{"formula": "LaAuCuGa2(110) slab", "sg": "No. 129", "case": "6.5-Å-thick slab", "xc": "DFT-r2SCAN", "DOS within ~0.2 eV of EF [states/eV per atom]": 0.813}